DFT results

Formula; Space group; Theory; Vickers hardness (empirical model) [GPa]; Longitudinal sound velocity vl (polycrystalline) [km s⁻¹]; Shear sound speed (polycrystalline) [km s⁻¹]; θD from the mean sound velocity [K]
Al4As3P; P-43m; PBE; 6.279; 6.186; 3.546; 413.4
In4AsP3; P-43m; r²SCAN+rVV10; 4.925; 4.720; 2.559; 286.4